First-principles data

| Compound | Space group | Case | Functional | Remark | Result |
|---|---|---|---|---|---|
| beta-Ga2O3 | C2/m | Zr on Ga's site next to interstitial O | r2SCAN meta-GGA | - | binding energy ((Zr_Ga-O_i)^2+ from Zr_Ga^+ + O_i^+, > 0 is attractive) -0.07 eV; binding energy ((Zr_Ga-O_i)^+ from Zr_Ga^+ + O_i^0, > 0 is attractive) 0.56 eV; binding energy ((Zr_Ga-O_i)^- from Zr_Ga^+ + O_i^2-, > 0 is attractive) 2.19 eV |
| tin(IV) sulfide | Fd-3m, no. 227 | F substituting for S (F_S) | r2SCAN with HSE06 band edges | further charges may be stable | N_unpaired (q = +1) 0.00; N_unpaired (q = 0) 1 |
| Ba4RhSe | C2/m | - | r2SCAN+rVV10 | - | local magnetic moment on Rh 0.07 μ_B |
| Co3Sb4O6F6 | R3, no. 146 | (10-11) surface, Sb termination above O (out of OF) and OF, from the bulk band edges | r2SCAN+U | - | valence band maximum below the vacuum level 5.73 eV |